Simulation summary

rupture of the silicon–carbon bond of the low-k organosilicate model compound Si(CH$_{3}$)(OH)$_{2}$-CH$_{3}$ by the OH⁻ anion in an aqueous medium, explicit solvation by 3 further H2O, 1 mol dm⁻³ etchant, by an associative mechanism by DLPNO-CCSD(T)/CBS//B3LYP-D4 plus ωB97M-V/SMD solvation (remark: this method missed its lab check; the change with temperature is unreliable; B3LYP-D4 and ωB97M-V disagree, so the saddle may be misplaced) → log10 of the per-bond transition state theory rate in s⁻¹ at 80 °C in 1 M etchant -8.6
a-InGaZnO (In:Ga:Zn = 3:2:1), O atom (neighbours Ga at 1.88 Å (which has 4 O), Ga at 1.95 Å (3 O), Zn at 2.01 Å (5 O), In at 2.32 Å (5 O); 2.52 Å from the defect) at an O vacancy (charge 0; the missing O was bonded to 2 In, 1 Ga and 1 Zn; nearest metals Zn at 1.5 Å, Ga at 1.7 Å, In at 2.2 Å, In at 2.7 Å and In at 3.2 Å) by HSE06 ΔSCF on r2SCAN geometries (remark: not checked against measurements; a learned potential made the glass) → core-electron binding energy shift ΔCEBE of O 1s from the O mean in the defect-free film 0.15 eV
C-on-O substitutional defect near the amorphous SiO$_{2}$/amorphous InGaZnO$_{4}$ heterointerface, d$_{int}$ = 6.7 Å (in a-InGaZnO$_{4}$, from interface #2) by DFT-HSE06 (remark: one site in one model; one charge is only metastable; includes a wider rearrangement of the stack; an unsure charge correction; its depth differs with its charge; this method missed its lab check) → +6/+5 trap level above the valence band edge of amorphous InGaZnO$_{4}$ 4.84 eV
BH3 adsorbed on Pt(111) by detailed balance with unit sticking on RPBE//rev-vdW-DF2 (remark: the same calculation in rev-vdW-DF2 missed its lab check on binding energies) → desorption rate constant at 200 °C, log10(k/s⁻¹) -1.7, desorption rate constant at 300 °C, log10(k/s⁻¹) 1.5, desorption rate constant at 400 °C, log10(k/s⁻¹) 3.7
underdense amorphous InGaZnO$_{4}$ of density 4.75 g/cm³, O atom (bonded to 2 In and 1 Ga; 3.37 Å from the defect) at an O vacancy (charge +2; the missing O was bonded to 2 In and 1 Ga; nearest metals Ga at 2.1 Å, In at 2.3 Å, In at 3.2 Å, In at 3.2 Å and Zn at 4.0 Å) by DFT-r2SCAN (remark: not checked against measurements; a learned potential made the glass; includes a lasting rearrangement of the glass; without the cell's charged background, about 0.2 eV higher per unit of positive charge; with the core hole its sign may differ) → O 1s binding energy shift in the initial-state approximation, relative to the O mean in the pristine film -0.20 eV, O 1s binding energy shift in the initial-state approximation, relative to the same atom without the defect 0.36 eV
N1 V2 (space group P-31m, #162), Rh$_{i}$ diffusion by optB86b-vdW on r2SCAN geometries (remark: not checked against measurements) → migration barrier within the (001) plane 1.98 eV, barrier to long-range 3D migration 2.90 eV, formation energy of the highest transition state for Rh migration, referenced to bulk Rh 6.27 eV
Ruddlesden-Popper-type Sr$_{4}$Ti$_{3}$O$_{10}$ with barium substituting for 2 of the strontium atoms in 2 formula units, lowest-energy config. found, stress = 0, SG Cm by r2SCAN+rVV10 (remark: not checked against measurements) → CN_eff(Ba) 12.0, maximum deviation of barium from its ideal crystallographic position 0.01 Å, ⟨Ti–X⟩ bond length 1.963 Å, shortest Ti–X bond (X = any bonded atom) 1.923 Å, CN_eff(Ti) 6, maximum deviation of titanium from its ideal crystallographic position 0.12 Å
post-reaction complex of the ligand exchange WH(O)F$_{3}$ + AlH$_{3}$ → WH$_{2}$(O)F$_{2}$ + AlH$_{2}$F in the gas phase, in the singlet electronic state by ωB97X-V → bond length d_W–Al of the additional bond between the two reacting species 2.96 Å, Mayer bond index of the additional W–Al bond joining the two reactants 0.19, bond length d_W–H of the additional bond between the two reacting species 1.78 Å, Mayer bond index of the additional W–H bond joining the two reactants 0.68, bond length d_F–Al of the additional bond between the two reacting species 1.73 Å, Mayer bond index of the additional F–Al bond joining the two reactants 0.79
one excess Ag atom in methyl-terminated silicate glass (SiCOH) having 2 methyl groups per 3 Si atoms, net charge +1, mean of the cells by DFT-r2SCAN (remark: not checked against measurements; the glass is a bond-switching model) → diffusion barrier for 10 Å of travel starting at the global-minimum site 0.72 eV
N1 W1 (space group Pm-3m, #221), Pd impurity, chemical potentials bounded by the elemental phases or spontaneous vacancy formation, competing compounds not considered by RPBE on r2SCAN geometries (remark: not checked against measurements) → equilibrium activation energy for diffusion by the interstitial mechanism, relative to its most stable site (W-rich limit) 4.57 eV, equilibrium activation energy for diffusion by the interstitial mechanism, relative to its most stable site (N-rich limit) 4.91 eV
gas-phase dissociation Pt(MeCp)Me2(NH2)⁻ (rearranged) → Pt(MeCp)Me(NH2)⁻ + CH3 by ωB97M-V//ωB97X-D3(BJ) (remark: not checked against measurements) → 0 K dissociation energy 1.44 eV
elementary step SiH$_{3}$N(CH$_{3}$)$_{2}$* → N(CH$_{3}$)$_{2}$* + SiH$_{3}$* over the Si termination of Mo$_{3}$Si(110) in the presence of preadsorbed chlorine (8.9 atoms/nm²), slab cell with a surface area of 1.35 nm² by optB88-vdW//rev-vdW-DF2 (remark: the same calculation in rev-vdW-DF2 missed its lab check on clean surfaces' barriers; the surface itself rearranges; the layer rearranges into a higher form than its reference, and a lower one may exist; it binds differently on the clean surface) → transition-state energy relative to that on the clean surface, both referenced to the gas phase 3.15 eV
F-terminated wurtzite ZnO(10-10) with 11.9 F/nm², ligand transfer F* + AlCl(CH3)2 → Cl* + AlF(CH3)2, which hands Cl to a top Zn atom (originally bonded to 4 F and 1 O; already with 1 Cl in place of as many F), 1.34 nm² slab cell by RPBE//r2SCAN+rVV10 (remark: not checked against measurements; the surface is metastable, as it has a lower form) → energy of the most strongly bound state found relative to the separated reactants -0.96 eV, ΔE (most strongly bound state found → separated products) 0.45 eV
bare Ir(111), ordered monolayer of the phosphonic acid C10H6F17O3P (R-PO(OH)2 → RPO3H* + ½ H2, R = 1H,1H,2H,2H-perfluorodecyl), 2.62 molecules per nm², 1 per cell by BEEF-vdW on rev-vdW-DF2 geometries (remark: not checked against measurements) → bare-substrate work function 5.72 eV
amorphous HfO2 with 6.7 OH per nm², band of the Hf-O stretch of O bonded to Hf and Mo (mixed with the Mo-O stretch of OH bonded to Hf and Mo; Hf-O stretch of OH bonded to Hf and Mo; the higher in wavenumber of 2 such; one mode per cell) at the reacting site after the step O-H* + MoO2Cl2 → O-MoO2Cl* + HCl, 1.2 nm² cell by r2SCAN+rVV10 (remark: one small patch, and a learned potential made the glass; the product may have lower forms) → average bond length for the stretching mode 2.151 Å, Cartesian force constant of the bonded pair projected onto the bond axis 3.8 eV/Å², relative contribution of the named vibration to the band 25 %
amorphous Ga-Zn oxide (Ga:Zn = 2:1), O atom (bonded to 3 Ga; 2.87 Å from the defect) at an O vacancy holding one H (charge +1; as H on metal; the missing O was bonded to 3 Ga; nearest metals Ga at 1.8 Å, Ga at 1.9 Å, Ga at 2.8 Å, Ga at 3.5 Å and Ga at 3.7 Å) by DFT-r2SCAN (remark: not checked against measurements; a learned potential made the glass; includes a lasting rearrangement of the glass; without the cell's charged background, about 0.2 eV higher per unit of positive charge; with the core hole its sign may differ) → O 1s binding energy shift in the initial-state approximation, relative to the O mean in the pristine film 0.60 eV, O 1s binding energy shift in the initial-state approximation, relative to the same atom without the defect 0.06 eV
antimonselite (Sb$_{2}$Se$_{3}$), interstitial Au atom by DD-RSH-CAM (remark: this charge state isn't settled) → Au–Se nearest-neighbour bond length for charge +3 2.53 Å, Au–Se nearest-neighbour bond length for charge +1 2.40 Å, Au–Se nearest-neighbour bond length for charge -1 2.69 Å
zinc-blende GaAs (space group F-43m, #216), Ga–As complex (Ga$_{As}$–As$_{Ga}$), charge -1, spin 1/2, about C3v symmetry, nucleus: As with 1 Ga at 2.49 Å and 3 As at 2.52 to 2.53 Å, part of the defect, 2.52 Å from the atom with the most spin by DFT-HSE06 (remark: this charge is never the stable one; the isotropic part lacks core polarization; in a test radical the isotropic part was over 25% off the all-electron value) → ⁷⁵As isotropic hyperfine coupling constant a$_{iso}$ 2060 MHz, axial hyperfine interaction parameter b for ⁷⁵As (where A∥ = a + 2b) 51.0 MHz
gaseous Co(CO)2(NO)(thf), name: dicarbonyl(nitrosyl)(tetrahydrofuran)cobalt by binary-encounter-Bethe (BEB) theory on G0W0 levels//ωB97X-D3(BJ) (remark: not checked against measurements; spin-contaminated) → total ionization cross section at an incident electron energy of 50 eV 23.0 Å², total ionization cross section at an incident electron energy of 70 eV 25.4 Å², total ionization cross section at an incident electron energy of 100 eV 25.8 Å², total ionization cross section at an incident electron energy of 200 eV 22.1 Å², total ionization cross section at an incident electron energy of 500 eV 13.9 Å², total ionization cross section at an incident electron energy of 1000 eV 8.70 Å²
the reaction N2H4* → 2 NH2* on Rh(211) precovered with 1.7 (EtCp) per nm², 1.78 nm² cell by r2SCAN+rVV10//rev-vdW-DF2 (remark: the same calculation in rev-vdW-DF2 missed its lab check on clean surfaces' barriers; any barrier to entering the layer is left out; the slab's lower magnetic state isn't used) → saddle-point energy with respect to the gaseous reactant -1.25 eV
first intermediate of Ti-O bond cleavage in the TiO$_{2}$ cluster model Ti(OH)F$_{2}$-OTi(OH)$_{3}$ by HF in the presence of H$_{3}$O⁺ in aqueous solution, 3 further explicit waters, etchant at 1 mol/L, its parts already together, a path on which the metal first binds the new group; at this point: with the bond whole and a new group other than water on the metal by B3LYP-D4/C-PCM → distance between the central Ti and the leaving O 1.871 Å
layered hexagonal phase of GaN with a gadolinium cation fraction of 33.3%, constrained to stay flat, film constrained in plane to the (0001) net of the wurtzite phase, equibiaxial strain +1%, alloy modeled by one Ga$_{32}$Gd$_{16}$N$_{48}$ SQS by HSE06 on r2SCAN+rVV10 geometries (remark: this method missed its lab check; 4f levels left out) → calculated band gap (counting any defect levels) 2.37 eV
Si-O bond breaking in Si(OH)$_{3}$-OSi(CH$_{3}$)$_{3}$ by water attack in aqueous solution, as a cluster model of a silylated oxide or low-k film, model with 3 extra explicit waters, reacting associatively in pure water by ωB97M-V/C-PCM//B3LYP-D4 (remark: this method missed its lab check) → G(reactant complex) − G(separated reactants) at 25 °C 16.0 kJ/mol, relative free energy ΔG of the adduct IM1 at 25 °C (separated reactants taken as zero) 107.3 kJ/mol, Gibbs free energy change from the separated reactants to the second intermediate, an adduct, at 25 °C 81.5 kJ/mol, product-complex free energy at 25 °C, referenced to the free reactants 28.6 kJ/mol
chlorinated α-Al2O3(0001), with 5.1 terminal Cl and 5.1 bridging OH per nm², recoil ejection of AlCl from the surface, kick along the outward normal to the group fragment of 1 Al and 1 Cl as a whole, which has 3 Al-O bonds to the surface and whose Al lies 2.09 Å below the highest atom, 1.37 nm² cell at 0 K by r2SCAN+rVV10 on r2SCAN geometries (remark: not checked against measurements) → frozen-atom removal energy (to take neutral fragment of 1 Al and 1 Cl far away with every atom frozen) 11.25 eV